Simulation summary

Compound	Case	Method	Remark	Segregation energy from a substitutional site in bulk TiSi2 (negative if bound) (most stable site) [eV]
Ti in place of Si at the coincidence-lattice heterointerface of C54 TiSi$_2$(001) and N-terminated wurtzite AlN(000$\bar{1}$)	a single antisite atom per 0.79 nm², 4:9 in-plane cell ratio, misoriented by 0.1°, AlN strained 2.5%/1.9%, shortest axis taken as a and longest as c	DFT-r2SCAN	not checked against measurements; an idealized interface, with no sites tried inside the AlN	-2.39